Simulation summary

2H-WSe2 (P63/mmc), Ge substituting for W, 1 in 18 by LDA (remark: doubtful: the moment doesn't fit the electron count, so bands are partly filled on this k-mesh) -> total spin magnetic moment of the cell 0.898 Bohr magnetons, maximum site-projected spin moment 0.084 Bohr magnetons
CoPS (Pmn21), (110) surface, 13.3 Å film by SCAN+rVV10 -> EA 4.96 eV